Simulation summary

r2SCAN ΔSCF gives vanadium on the Si site paired with a F interstitial in 4H-SiC (4H polytype, charge 0, on the Si site with 4 C at 1.89 to 1.90 Å, atom: V with 1 F at 1.90 Å and 4 C at 1.94 to 1.99 Å, part of the defect) (remark: such values missed their lab check, which had only other elements) a V 2p core-level binding-energy shift relative to vanadium (V) on the Si site at charge +1 of -0.30 eV, an initial-state term of the V 2p core-level shift with respect to vanadium (V, not a vacancy) on an Si site at charge +1 of -0.22 eV and a ΔE_FS of the V 2p core-level binding-energy shift relative to vanadium (V) on Si's site, q = +1 of -0.08 eV.